## SrIrGe3 [I4mm], (100) surface, 11.1 Å film
r²SCAN results
surface energy σ: 0.93 J/m2